First-principles data

compound; space group; theory; volume [Å³/atom]
Zr8Cu2FeNi; P422, #89; r2SCAN+rVV10; 18.5